Simulation summary

| Compound | Theory | Remark | Log10 of the high-pressure rate constant in s⁻¹ (200 °C) | Log10 of the high-pressure rate constant in s⁻¹ (300 °C) | Log10 of the high-pressure rate constant in s⁻¹ (400 °C) |
|---|---|---|---|---|---|
| gas-phase reaction Pb(OiPr)2 → PbH(OiPr) + Me2CO | transition-state theory on CCSD(T)//PBE0-D3(BJ) | not checked against measurements; the saddle lies below the separated products | 1.5 | 3.6 | 5.1 |
| gas-phase reaction Ti(MeCp)(OiPr)3 → Ti(MeCp)H(OiPr)2 + Me2CO | transition-state theory on r2SCAN-D4//PBE0-D3(BJ) | not checked against measurements | -9.9 | -5.9 | -3.0 |
| gas-phase reaction GaCl2(NEtMe) → GaHCl2 + MeN=CHMe | transition-state theory on PBE0-D3(BJ) | not checked against measurements | -5.1 | -1.9 | 0.3 |
| gas-phase reaction Hf(MeCp)(NMe2)3 → Hf(MeCp)H(NMe2)2 + MeN=CH2 | transition-state theory on CCSD(T)//PBE0-D3(BJ) | not checked against measurements | -9.2 | -5.4 | -2.7 |
| gas-phase reaction Ge(NHtBu)4 → Ge(NH2)(NHtBu)3 + Me2C=CH2 | transition-state theory on ωB97M-V//PBE0-D3(BJ) | not checked against measurements | -16.8 | -11.6 | -8.0 |
| gas-phase reaction GeH3(OiPr) → GeH2 + iPrOH | transition-state theory on CCSD(T)//PBE0-D3(BJ) | not checked against measurements | -12.5 | -7.9 | -4.7 |
| the gas-phase reaction BMe2(O2CH) → BHMe2 + CO2 | transition-state theory on r2SCAN-D4//PBE0-D3(BJ) | not checked against measurements | -0.2 | 2.2 | 4.0 |
| gas-phase reaction Sn(NEtMe)2 → Sn(NHMe)(NEtMe) + C2H4 | transition-state theory on PBE0-D3(BJ) | not checked against measurements | -15.3 | -10.2 | -6.6 |
| gas-phase reaction GaMe2(NiPr2) → GaMe2(NHiPr) + propene | transition-state theory on r2SCAN-D4//PBE0-D3(BJ) | not checked against measurements | -15.7 | -10.6 | -7.0 |
| the gas-phase reaction Ga(NEt2)3 → GaH(NEt2)2 + EtN=CHMe | transition-state theory on CCSD(T)//PBE0-D3(BJ) | not checked against measurements | -6.0 | -2.6 | -0.3 |
| gas-phase reaction Zn(OiPr)2 → ZnH(OiPr) + Me2CO | transition-state theory on ωB97M(2)//PBE0-D3(BJ) | not checked against measurements | -2.7 | 0.1 | 2.0 |
| gas-phase reaction SbH2Et → SbH3 + C2H4 | transition-state theory on ωB97M(2)//PBE0-D3(BJ) | not checked against measurements | -15.3 | -10.2 | -6.6 |